{"compound": "hexagonal ZnBaOTe", "space_group": "P63mc", "system": "compare: mixture", "method": "RPBE", "volume V from the Hammer–Hansen–Nørskov functional (RPBE) [Å³/atom]": 27.67, "energy of formation E_f at the RPBE level [eV/atom]": -1.595}